First-principles data

Calculations on the reaction Si-O-H* + SiH3(NiPr2) → Si-O-SiH3* + HNiPr2 (next cycle's ligand exchange; following O-H* + SiCl4 → O-SiCl3* + HCl and then O-SiCl3* + H2O → O-SiCl2(OH)* + HCl and then O-SiCl2(OH)* + H2O → O-SiCl(OH)2* + HCl and then O-SiCl(OH)2* + H2O → O-Si(OH)3* + HCl; the grafted Si is bonded to one O of the surface) on α-cristobalite SiO2(101) with 4.9 single silanols per nm² (1.63 nm² cell) with HSE06-D3(BJ)//r²SCAN+rVV10 (remark: not checked against measurements; the by-product is still bonded) yield a ΔE (separated reactants → adsorbed products, before desorption) of -0.68 eV and a desorption energy E_des of the gaseous product of 0.05 eV.

Calculations on solid Pb(C12H20P)2 (C12H20P has SMILES CC(C)(C)c1ccc(C(C)(C)C)[p-]1) (ordered model of a disordered molecular solid, P21/c symmetry, primitive-cell Z = 8) with PBE0-D4//rev-vdW-DF2 (remark: the same calculation in rev-vdW-DF2 missed its lab check on differences between like compounds) yield a static-lattice sublimation energy of 121.6 kJ mol⁻¹, a subl. enthalpy (298 K, ΔE_static − 2RT approximation) of 116.6 kJ mol⁻¹ and a DFT-D4 dispersion term in the electronic sublimation energy of 144.6 kJ mol⁻¹.

Calculations on SiH2Cl2* → SiH2Cl* + Cl* on the Si-terminated NiSi2(111) surface with 1.7 PF3/nm² preadsorbed (slab area 1.15 × 10⁻¹⁴ cm² per cell) with harmonic transition-state theory on r²SCAN+rVV10//rev-vdW-DF2 (remark: the same calculation in rev-vdW-DF2 missed its lab check on clean surfaces' barriers; an adsorbed state may be short-lived; only an estimate, as no saddle converged) yield a lg(k_fwd/s⁻¹) at 200 °C of 6.1, a lg(k_fwd/s⁻¹) at 300 °C of 7.2, a lg(k_fwd/s⁻¹) at 400 °C of 7.9 and a lg(k_rev/s⁻¹) at 300 °C, site-normalised, unit coverages of -2.9.

Calculations on an In atom (bonded to 5 O; to 6 O without the defect; 2.55 Å from the defect) at an O vacancy holding one H (charge -1; as H on metal; the missing O was bonded to 3 In and 1 Zn; nearest metals In at 1.9 Å, In at 2.1 Å, In at 2.6 Å, Zn at 2.7 Å and In at 2.9 Å) in amorphous oxide of In and Zn in the atomic ratio 2:1 with r²SCAN (remark: not checked against measurements; a learned potential made the glass; it may ionize in a larger cell; metals trap two of the electrons, and in HSE06 such forms are almost never as stable as charge +1; without the cell's charged background, about 0.2 eV higher per unit of positive charge; with the core hole its sign may differ) yield an initial-state indium 1s core-electron binding energy minus its mean value in the film without defects of 0.59 eV and an initial-state indium 1s core-electron binding energy minus that of the same atom without the defect of 0.31 eV.